First-principles data

Task: estimate the r2SCAN+rVV10 result for tetragonal copper magnesium indium telluride CuMg$_2$InTe$_4$ in I-4.
Answer: calculated density 4.84 g/cc, energy relative to the most stable decomposition products 22 meV/atom and cohesion energy 3.21 eV atom⁻¹

Q: What does r2SCAN meta-GGA give for Ti3Fe2Co4GaGe2 in P3m1?
A: The calculated density is 7.97 g/cc, the energy relative to the most stable decomposition products is 55 meV/atom, the cohesion energy is 4.83 eV atom⁻¹ and the density of states at the Fermi level is 0.28 per eV per atom.